Relaxed structures from a DFT study of Be on Ga's site at the Ga core of the Frank partial of vacancy type in GaAs (F-43m)

They can include metastable forms and reference structures, such as a clean host or a free molecule. Learned potentials proposed many of the starting structures, and made any amorphous part.

The defect in the dipole's cell (As308BeGa307, charge -1), relaxed in r2SCAN:
616
Lattice="21.3215 -21.2769 -1.8854 20.0624 21.2769 1.9412 0 0 16.0337" pbc="T T T"
As 23.968 -11.872 0.05
Ga 26.287 -11.035 0.028
As 26.292 -8.578 0.032
Ga 28.538 -7.606 0.008
As 33.069 -7.455 0.032
Ga 7.864 -6.641 0.043
As 28.513 -5.199 0.022
Ga 24.013 -4.527 0.039
As 7.915 -4.17 0.031
Ga 30.554 -3.866 0.037
As 35.278 -3.737 0.049
Ga 10.279 -3.616 -0.032
Ga 3.352 -2.956 0.03
As 24.113 -2.099 0.031
Ga 29.525 -1.692 0.018
Ga 26.357 -1.152 0.015
As 3.495 -0.471 0.042
As 37.703 -0.356 0.048
As 19.101 -18.343 0.091
Ga 21.487 -17.579 0.093
As 21.579 -15.116 0.072
Ga 23.937 -14.335 0.06
Ga 16.939 -14.102 0.077
As 16.998 -11.635 0.07
Ga 19.344 -10.945 0.064
Ga 12.426 -10.404 0.077
As 19.38 -8.495 0.062
As 12.445 -7.948 0.089
Ga 21.702 -7.746 0.052
Ga 14.814 -7.387 0.058
Ga 35.273 -6.263 0.051
As 21.714 -5.302 0.052
As 14.851 -4.956 0.06
Ga 17.198 -4.323 0.065
Ga 37.635 -2.853 0.055
As 17.256 -1.906 0.088
Ga 19.572 -1.166 0.062
Ga 12.708 -0.594 0.094
Ga 14.964 2.114 0.216
As 12.607 1.737 0.87
Ga 9.473 7.571 1.786
As 7.359 6.186 1.938
As 14.095 7.652 1.924
As 9.533 10.029 1.875
As 16.309 11.022 1.95
Ga 11.687 11.334 1.912
Ga 27.458 -14.287 2.035
As 27.473 -11.785 2.04
Ga 29.687 -10.618 2.015
As 29.761 -8.155 2.031
Ga 25.152 -7.758 2.039
Ga 31.894 -6.779 2.04
As 25.153 -5.309 2.039
Ga 27.408 -4.369 2.023
As 31.888 -4.272 2.04
As 4.504 -3.835 2.032
Ga 6.894 -3.166 2.034
Ga 34.053 -2.936 2.047
As 27.721 -1.936 2.025
Ga 23.006 -1.238 2.038
As 7.172 -0.652 2.023
As 34.057 -0.309 2.04
Ga 4.812 0.318 2.021
Ga 31.856 0.987 2.022
As 23 1.186 2.034
Ga 25.324 1.936 1.974
As 4.967 2.82 2.01
As 32.148 3.472 2.018
Ga 7.376 3.609 2.017
Ga 34.531 4.027 2.023
As 25.297 4.349 2.012
As 18.546 4.521 2.041
Ga 27.638 4.919 2.014
Ga 20.838 5.294 2.016
As 34.645 6.516 2.012
As 27.72 7.356 2.004
As 20.849 7.736 1.991
Ga 30.096 7.86 2.006
Ga 23.167 8.463 1.987
Ga 16.342 8.58 1.962
As 30.121 10.319 1.999
As 23.189 10.912 1.979
Ga 25.526 11.6 1.987
Ga 18.615 11.862 1.964
As 25.562 14.05 1.977
As 18.637 14.319 1.955
Ga 20.977 15.101 1.966
As 21.044 17.563 1.959
As 22.677 -18.406 2.102
Ga 17.93 -17.492 2.094
As 25.116 -15.145 2.067
As 18.058 -15.012 2.08
Ga 20.419 -14.276 2.077
As 20.477 -11.812 2.067
As 13.544 -11.336 2.071
Ga 22.814 -11.04 2.056
Ga 15.896 -10.715 2.073
As 22.842 -8.583 2.053
As 15.923 -8.264 2.074
As 8.958 -7.567 2.055
Ga 18.27 -7.618 2.067
Ga 11.308 -6.963 2.063
As 18.299 -5.182 2.071
As 11.326 -4.478 2.069
Ga 20.613 -4.446 2.058
Ga 13.735 -4.112 2.066
As 20.697 -2.012 2.059
As 13.713 -1.717 2.074
Ga 16.092 -1.074 2.079
Ga 38.945 0.453 2.05
As 16.27 1.317 2.089
Ga 18.544 2.09 2.052
Ga 13.999 5.258 2.126
As 11.573 4.745 2.536
As 12.753 1.499 3.385
As 10.85 6.883 3.662
Ga 12.899 8.277 3.906
As 12.892 10.71 3.924
As 15.148 14.247 3.943
As 17.501 17.597 3.948
As 19.966 20.876 3.949
Ga 26.275 -11.035 4.045
As 26.283 -8.576 4.046
As 12.447 -7.936 4.045
Ga 28.513 -7.572 4.026
As 33.074 -7.467 4.043
As 28.498 -5.174 4.034
Ga 24.016 -4.538 4.048
Ga 30.553 -3.864 4.041
As 35.28 -3.738 4.049
Ga 3.353 -2.96 4.028
Ga 29.523 -1.692 3.993
Ga 26.364 -1.218 4.047
As 3.5 -0.475 4
Ga 1.16 0.397 3.996
As 30.528 0.498 4.038
Ga 35.351 0.511 4.035
As 26.394 1.159 4.029
Ga 21.875 2.013 4.039
Ga 15.053 2.109 4.025
As 8.556 2.614 4.045
As 35.611 3.045 4.031
Ga 3.746 3.653 3.996
As 28.731 4.116 4.041
As 21.918 4.449 4.035
Ga 31.117 4.473 4.036
Ga 24.228 5.181 4.032
Ga 17.44 5.342 4.043
As 31.206 6.934 4.016
Ga 33.568 7.479 4.019
As 24.272 7.615 3.999
As 17.443 7.776 3.986
Ga 26.61 8.272 3.986
Ga 19.741 8.58 3.996
As 26.64 10.708 3.986
As 19.75 11.03 3.975
Ga 29.013 11.248 4
Ga 15.133 11.769 3.952
Ga 22.078 11.789 3.981
As 22.12 14.248 3.972
Ga 24.473 14.967 3.983
Ga 17.466 15.127 3.956
Ga 19.87 18.398 3.958
As 19.103 -18.344 4.102
Ga 21.489 -17.583 4.107
As 21.578 -15.118 4.085
Ga 23.934 -14.339 4.075
Ga 16.938 -14.107 4.082
As 23.96 -11.874 4.063
As 16.998 -11.641 4.075
Ga 19.344 -10.948 4.072
Ga 12.433 -10.392 4.06
As 19.381 -8.498 4.069
Ga 21.704 -7.751 4.059
Ga 14.812 -7.368 4.084
Ga 7.857 -6.637 4.059
Ga 35.275 -6.265 4.057
As 21.714 -5.307 4.06
As 14.84 -4.932 4.093
Ga 17.192 -4.322 4.076
As 7.9 -4.163 4.063
Ga 37.636 -2.852 4.063
As 24.103 -2.107 4.05
As 17.252 -1.904 4.066
Ga 19.568 -1.164 4.053
Ga 12.712 -0.786 4.134
As 37.705 -0.355 4.053
Ga 8.248 0.112 4.148
As 19.571 1.265 4.09
As 15.176 4.502 4.087
Ga 10.269 -3.64 4.176
Ga 11.033 3.09 4.25
As 10.354 -1.221 4.816
Ga 28.604 1.825 4.799
Ga 9.559 7.331 5.787
As 9.597 9.88 5.833
As 7.347 6.149 5.901
As 13.997 7.521 5.939
Ga 11.687 11.313 5.926
Ga 27.493 -14.308 6.048
As 27.488 -11.801 6.036
Ga 29.716 -10.66 5.958
As 29.772 -8.181 6.004
Ga 31.892 -6.775 6.038
Ga 27.41 -4.371 6.046
As 31.885 -4.265 6.046
As 4.468 -3.85 6.042
As 27.746 -1.945 6.045
As 34.122 -0.34 6.049
Ga 4.665 0.339 6.03
Ga 31.925 0.866 6.04
As 22.948 1.17 6.05
Ga 25.229 1.912 6.039
As 4.95 2.822 5.999
As 32.148 3.408 6.03
Ga 7.376 3.601 6.018
Ga 34.519 4.018 6.035
As 25.341 4.341 6.028
Ga 27.67 5.057 6.025
Ga 20.817 5.286 6.042
As 34.644 6.508 6.026
As 27.708 7.456 6.012
As 20.86 7.73 5.998
Ga 30.102 7.88 6.015
Ga 16.254 8.511 5.98
Ga 23.173 8.473 6.003
As 30.13 10.335 6.007
As 23.189 10.917 5.989
As 16.285 10.976 5.962
Ga 25.532 11.582 5.996
Ga 18.594 11.839 5.975
As 25.561 14.037 5.99
As 18.627 14.303 5.964
Ga 20.97 15.091 5.972
As 21.042 17.556 5.962
As 22.688 -18.405 6.115
Ga 17.928 -17.491 6.102
As 25.134 -15.146 6.075
As 18.055 -15.01 6.09
Ga 20.414 -14.275 6.086
As 20.475 -11.811 6.078
As 13.533 -11.316 6.078
Ga 22.81 -11.039 6.067
Ga 15.894 -10.729 6.079
As 22.84 -8.581 6.064
As 15.924 -8.284 6.076
Ga 25.149 -7.756 6.052
As 8.972 -7.574 6.061
Ga 18.268 -7.625 6.075
Ga 11.357 -7.091 6.077
As 25.153 -5.307 6.054
As 18.293 -5.191 6.077
As 11.411 -4.663 6.083
Ga 20.608 -4.455 6.065
Ga 13.747 -4.01 6.1
Ga 6.836 -3.167 6.064
Ga 34.068 -2.953 6.055
As 20.664 -2.023 6.067
As 13.86 -1.566 6.142
Ga 22.977 -1.256 6.055
Ga 16.211 -1.033 6.088
As 6.923 -0.636 6.084
Ga 38.955 0.451 6.06
As 16.064 1.369 6.134
Ga 18.399 2.106 6.079
As 18.514 4.533 6.07
Ga 13.904 5.072 6.074
As 12.111 3.432 6.385
As 10.384 -1.185 7.342
Ga 28.605 1.827 7.273
As 10.705 6.863 7.843
Ga 12.834 8.199 7.936
As 12.876 10.661 7.935
Ga 26.287 -11.036 8.045
As 26.292 -8.579 8.05
Ga 28.538 -7.605 8.026
As 33.069 -7.455 8.049
As 28.511 -5.197 8.042
As 7.915 -4.17 8.049
Ga 10.279 -3.616 7.985
Ga 3.352 -2.956 8.047
Ga 26.361 -1.214 8.034
Ga 8.335 0.208 7.963
Ga 1.158 0.398 8.035
As 30.527 0.499 8.038
As 26.395 1.164 8.05
As 8.586 2.822 8.045
As 35.611 3.042 8.04
Ga 3.766 3.654 8.005
As 28.731 4.123 8.014
As 21.926 4.447 8.041
Ga 31.117 4.475 8.02
Ga 24.233 5.181 8.024
As 31.206 6.935 8.019
Ga 33.564 7.493 8.024
As 24.27 7.614 8.014
As 17.451 7.775 7.982
Ga 26.608 8.268 8.035
Ga 19.747 8.577 7.994
As 26.637 10.704 8.012
As 19.751 11.026 7.981
Ga 29.008 11.246 8.01
Ga 15.113 11.754 7.957
Ga 22.076 11.784 7.993
As 15.142 14.241 7.952
As 22.111 14.242 7.981
Ga 24.46 14.956 7.988
Ga 17.463 15.125 7.964
As 17.504 17.598 7.956
Ga 19.877 18.4 7.965
As 19.991 20.879 7.956
As 19.101 -18.343 8.109
Ga 21.487 -17.579 8.111
As 21.579 -15.116 8.089
Ga 23.937 -14.335 8.077
Ga 16.939 -14.102 8.094
As 23.968 -11.872 8.067
As 16.998 -11.636 8.087
Ga 19.343 -10.946 8.082
Ga 12.425 -10.404 8.094
As 19.379 -8.497 8.08
As 12.445 -7.948 8.106
Ga 21.702 -7.749 8.07
Ga 14.813 -7.388 8.076
Ga 7.864 -6.641 8.06
Ga 35.273 -6.264 8.068
As 21.711 -5.305 8.07
As 14.849 -4.957 8.078
Ga 24.012 -4.536 8.058
Ga 17.196 -4.325 8.084
Ga 30.554 -3.868 8.052
As 35.28 -3.737 8.067
Ga 37.636 -2.853 8.072
As 24.101 -2.105 8.058
As 17.252 -1.907 8.106
Ga 29.524 -1.694 8.073
Ga 19.568 -1.17 8.088
Ga 12.708 -0.595 8.112
As 3.495 -0.47 8.059
As 37.706 -0.356 8.066
Ga 35.352 0.509 8.064
As 19.576 1.259 8.055
Ga 21.878 2.011 8.065
As 15.117 4.518 8.118
Ga 17.396 5.344 8.081
Ga 14.967 2.114 8.236
Ga 10.733 4.357 8.16
As 12.609 1.736 8.888
Ga 9.473 7.571 9.803
As 14.095 7.652 9.941
As 9.533 10.03 9.892
Ga 11.687 11.334 9.929
Ga 29.687 -10.618 10.031
As 29.761 -8.156 10.048
Ga 27.408 -4.369 10.047
As 4.504 -3.835 10.049
As 7.172 -0.652 10.04
Ga 4.812 0.318 10.038
As 4.967 2.82 10.027
As 32.148 3.471 10.041
Ga 7.376 3.609 10.034
Ga 34.53 4.027 10.042
As 25.297 4.35 10.048
Ga 27.638 4.919 10.043
As 7.359 6.186 9.955
As 34.645 6.515 10.03
As 27.72 7.356 10.023
As 20.849 7.736 10.011
Ga 30.096 7.86 10.025
Ga 23.167 8.464 10.023
Ga 16.342 8.579 9.98
As 30.121 10.319 10.016
As 23.189 10.913 10.002
As 16.309 11.022 9.967
Ga 25.526 11.6 10.007
Ga 18.615 11.862 9.982
As 25.562 14.05 9.995
As 18.637 14.319 9.972
Ga 20.977 15.101 9.983
As 21.044 17.563 9.976
As 22.677 -18.406 10.119
Ga 17.929 -17.492 10.111
As 25.116 -15.146 10.084
As 18.057 -15.012 10.098
Ga 20.418 -14.276 10.095
Ga 27.459 -14.287 10.052
As 20.477 -11.812 10.085
As 27.473 -11.785 10.057
As 13.543 -11.337 10.088
Ga 22.813 -11.04 10.073
Ga 15.894 -10.715 10.091
As 22.842 -8.583 10.071
As 15.922 -8.265 10.091
Ga 25.152 -7.759 10.057
As 8.957 -7.569 10.072
Ga 18.269 -7.619 10.085
Ga 11.307 -6.964 10.081
Ga 31.894 -6.779 10.057
As 25.152 -5.31 10.06
As 18.298 -5.183 10.089
As 11.325 -4.479 10.087
Ga 20.613 -4.446 10.078
As 31.887 -4.272 10.057
Ga 13.735 -4.113 10.084
Ga 6.894 -3.166 10.051
Ga 34.053 -2.936 10.065
As 20.697 -2.012 10.081
As 27.721 -1.937 10.05
As 13.713 -1.718 10.092
Ga 23.005 -1.237 10.074
Ga 16.092 -1.075 10.1
As 34.056 -0.309 10.059
Ga 38.945 0.453 10.07
Ga 31.855 0.987 10.054
As 22.998 1.187 10.071
As 16.271 1.316 10.113
Ga 25.321 1.937 10.104
Ga 18.544 2.09 10.089
As 18.545 4.521 10.062
Ga 13.999 5.258 10.144
Ga 20.838 5.294 10.052
As 11.573 4.745 10.553
As 12.752 1.499 11.403
As 10.85 6.883 11.679
Ga 12.899 8.277 11.923
As 12.892 10.71 11.94
Ga 28.514 -7.573 12.044
Ga 3.353 -2.96 12.045
As 3.5 -0.475 12.017
Ga 1.159 0.397 12.013
Ga 15.051 2.109 12.046
Ga 3.746 3.653 12.013
As 31.203 6.933 12.034
Ga 33.565 7.478 12.037
As 24.275 7.596 12.025
As 17.443 7.776 12.004
Ga 26.606 8.267 12.009
Ga 19.741 8.58 12.016
As 26.639 10.704 12.004
As 19.75 11.03 11.992
Ga 29.012 11.246 12.018
Ga 15.132 11.769 11.969
Ga 22.077 11.791 12.001
As 15.148 14.247 11.96
As 22.12 14.25 11.99
Ga 24.473 14.967 12
Ga 17.466 15.127 11.973
As 17.501 17.597 11.966
Ga 19.87 18.398 11.975
As 19.966 20.876 11.966
As 19.102 -18.344 12.119
Ga 21.489 -17.582 12.124
As 21.577 -15.118 12.102
Ga 23.934 -14.339 12.092
Ga 16.937 -14.107 12.099
As 23.96 -11.874 12.08
As 16.998 -11.64 12.092
Ga 26.275 -11.035 12.062
Ga 19.344 -10.947 12.089
Ga 12.427 -10.396 12.077
As 26.283 -8.576 12.064
As 19.381 -8.497 12.087
As 12.446 -7.94 12.062
Ga 21.704 -7.748 12.077
As 33.074 -7.468 12.06
Ga 14.811 -7.369 12.102
Ga 7.857 -6.638 12.076
Ga 35.274 -6.265 12.075
As 21.717 -5.304 12.079
As 28.499 -5.176 12.055
As 14.841 -4.932 12.111
Ga 24.017 -4.529 12.067
Ga 17.193 -4.32 12.094
As 7.9 -4.163 12.08
Ga 30.552 -3.863 12.057
As 35.278 -3.738 12.068
Ga 37.635 -2.852 12.08
As 24.114 -2.101 12.078
As 17.255 -1.903 12.085
Ga 29.523 -1.69 12.053
Ga 19.572 -1.16 12.079
Ga 26.359 -1.158 12.064
As 37.702 -0.355 12.072
As 30.503 0.51 12.056
Ga 35.346 0.511 12.057
As 19.59 1.267 12.116
Ga 21.906 2 12.117
As 8.555 2.614 12.062
As 35.61 3.045 12.05
As 28.723 4.115 12.066
As 21.927 4.442 12.055
As 15.176 4.503 12.104
Ga 31.105 4.473 12.056
Ga 24.248 5.155 12.104
Ga 17.44 5.342 12.064
Ga 10.269 -3.641 12.193
Ga 12.712 -0.787 12.151
Ga 8.248 0.112 12.165
As 26.295 1.207 12.195
Ga 11.031 3.09 12.267
As 10.354 -1.221 12.832
Ga 28.558 1.825 12.816
Ga 9.559 7.33 13.804
As 9.598 9.879 13.849
As 7.347 6.149 13.918
Ga 11.687 11.312 13.942
Ga 29.716 -10.661 13.974
As 29.773 -8.183 14.021
Ga 4.665 0.339 14.047
As 4.95 2.822 14.016
As 32.142 3.413 14.047
Ga 7.376 3.601 14.034
As 25.331 4.18 14.044
Ga 27.607 5.029 14.042
As 34.643 6.508 14.043
As 27.697 7.434 14.029
As 13.996 7.521 13.956
As 20.862 7.728 14.015
Ga 30.089 7.868 14.032
Ga 16.254 8.511 13.997
Ga 23.176 8.471 14.02
As 30.124 10.326 14.024
As 23.189 10.916 14.006
As 16.284 10.976 13.979
Ga 25.532 11.581 14.013
Ga 18.594 11.839 13.992
As 25.561 14.037 14.007
As 18.627 14.304 13.981
Ga 20.969 15.093 13.989
As 21.042 17.557 13.98
As 22.688 -18.405 14.131
Ga 17.927 -17.491 14.119
As 25.134 -15.146 14.092
As 18.055 -15.01 14.107
Ga 20.414 -14.275 14.103
Ga 27.493 -14.308 14.065
As 20.475 -11.811 14.094
As 27.488 -11.801 14.053
As 13.533 -11.316 14.094
Ga 22.81 -11.037 14.084
Ga 15.893 -10.727 14.096
As 22.841 -8.58 14.081
As 15.926 -8.281 14.093
Ga 25.15 -7.753 14.068
As 8.971 -7.576 14.077
Ga 18.271 -7.619 14.091
Ga 11.356 -7.092 14.093
Ga 31.891 -6.776 14.055
As 25.154 -5.305 14.07
As 18.301 -5.184 14.094
As 11.411 -4.663 14.1
Ga 20.616 -4.439 14.082
Ga 27.411 -4.364 14.063
As 31.884 -4.266 14.063
Ga 13.747 -4.01 14.117
As 4.468 -3.85 14.058
Ga 6.836 -3.167 14.081
Ga 34.064 -2.95 14.072
As 20.69 -2.005 14.084
As 27.744 -1.939 14.061
Ga 22.997 -1.188 14.072
Ga 16.212 -1.032 14.105
As 6.923 -0.636 14.101
As 34.106 -0.336 14.066
Ga 38.954 0.451 14.076
Ga 31.9 0.876 14.058
As 23.11 1.227 14.067
Be 25.212 1.923 14.051
Ga 18.404 2.104 14.097
Ga 34.513 4.018 14.052
As 18.517 4.532 14.087
Ga 13.903 5.072 14.09
Ga 20.824 5.281 14.059
As 13.86 -1.566 14.159
As 16.067 1.37 14.151
As 12.109 3.432 14.402
Ga 28.558 1.826 15.291
As 10.384 -1.185 15.359
As 26.294 1.212 15.913
As 10.705 6.863 15.86
Ga 8.334 0.208 15.98
Ga 21.911 1.998 16.023
Ga 3.766 3.654 16.022
As 28.722 4.122 16.024
Ga 31.106 4.475 16.034
Ga 24.254 5.153 15.986
As 31.204 6.935 16.035
Ga 33.562 7.493 16.04
As 24.273 7.595 16.022
As 17.451 7.776 15.998
Ga 12.833 8.199 15.953
Ga 26.605 8.264 16.045
Ga 19.747 8.577 16.007
As 12.876 10.661 15.952
As 26.636 10.7 16.028
As 19.75 11.027 15.997
Ga 29.006 11.243 16.026
Ga 15.112 11.754 15.974
Ga 22.076 11.786 16.006
As 15.142 14.241 15.969
As 22.111 14.243 15.997
Ga 24.459 14.956 16.004
Ga 17.463 15.125 15.981
As 17.503 17.598 15.973
Ga 19.876 18.401 15.982
As 19.991 20.88 15.973
Ga 1.157 0.398 16.052
As 30.501 0.511 16.056
Ga 35.347 0.509 16.076
As 19.597 1.262 16.062
As 8.586 2.822 16.062
As 35.61 3.042 16.055
As 21.935 4.44 16.055
As 15.117 4.518 16.134
Ga 17.396 5.344 16.094
Ga 10.733 4.356 16.177
